Calculated properties

[LAK on r2SCAN geometries] In-Ga-Zn oxide (amorphous, 1:1:2 metal atomic ratio), O atom (bonded to 1 In, 1 Ga and 1 Zn at 1.83 to 2.13 Å), non-defective cell, melt-quench realization 5 (remark: such values missed their lab check; a learned potential made the glass): NQCC C_Q for ¹⁷O = 4.97 MHz
[transition-state theory on ωB97M-V//r2SCAN+rVV10] Cl-covered Si0.5Ge0.5(001)-(2×1) under −2.0% epitaxial strain, commensurate with Si, reaction SiCl2(g) + Cl* → SiCl3* (insertion in a surface bond) at a surface Si atom, periodic surface cell, 2.36 nm² (remark: not checked against measurements; one random arrangement of the alloy): log10 of the surface reaction rate constant in s⁻¹, starting from the adsorbed state, at 800 °C = 9.1